Computed values

r2SCAN gives monoclinic ScSi2 (space group C2/c, No. 15) a density of states within about 0.4 eV of the Fermi level of 0.379 states/eV per atom.

HISS predicts that the (001) surface of pyrite PdN2 (space group Pa-3) (9.7 Å film) has an ionization potential of 4.56 eV.

PET-OMat-S (machine-learned potential) predicts that a (100)-oriented surface of tetragonal Cu3Rh (space group I4/mmm, No. 139) (slab thickness = 5.5 Å) has a surface energy of 1.76 J/m².

mBJ gives a Ta-for-Ti substitution (Ta(Ti)) in cubic Ti4Pd3CaO12 (space group Im-3, No. 204) (site fraction 1/8) a computed widest gap near the Fermi level of 1.035 eV and a computed gap between filled and empty levels of 0.000 eV.

HSE06 gives a Si-for-Al substitution (Si(Al)) in tetragonal AlPtRhHf (space group I-4m2, No. 119) (site fraction 1/8) a density of states within about 0.4 eV of the Fermi level of 0.282 states/eV per atom.

HSE03 gives a (100)-oriented surface of tetragonal CaKAs (space group P4/nmm, No. 129) (slab thickness = 10.1 Å) an ionization potential of 3.44 eV.

HSE06 gives the (110) surface of MnCo4Pd (space group P2/m) (6.6 Å film) a density of states within about 0.2 eV of the Fermi level of 0.236 states/eV per atom, a spin polarisation near the Fermi level of -1.90 % and a largest spin moment on one atom of 4.228 μB.

PBEsol gives a (100) surface slab of NiRb3O2 (thickness ~9 Å, Na replacing the outermost Rb atoms) (remark: doubtful) a work function of 2.38 eV.

HSEsol gives a (110)-oriented surface of cubic ZnAgYLa (space group F-43m, No. 216) (slab thickness = 12.9 Å) a density of states within about 0.2 eV of the Fermi level of 0.755 states/eV per atom.

LDA gives V substituting for Mo in TaWMo2Se8 (space group Imm2) (1 in 4) (remark: doubtful: it includes the strain energy of another functional's geometry) a substitution energy of 0.00 eV.

r2SCAN gives Zr substituting for Hf in Ca3Hf2TaN6 (space group C2/m) (1 in 6) a lattice constant a of 14.53 Å, a lattice constant b of 3.240 Å, a lattice constant c of 6.710 Å, a mean distance from the doped site to its 6 nearest neighbours of 2.248 Å and a change in volume per atom of 0.249 %.

GW (G0W0@r²SCAN) gives N substituting for O (site 2 of 8) in SiO2 (space group C2/m) (1 in 24) a computed gap between filled and empty levels of 4.825 eV.